Calculated properties

crystal  symmetry  theory  B$_{0}$ [GPa]
orthorhombic Cd$_{3}$SbI$_{3}$  Cmc2$_{1}$, #36  r²SCAN+rVV10  16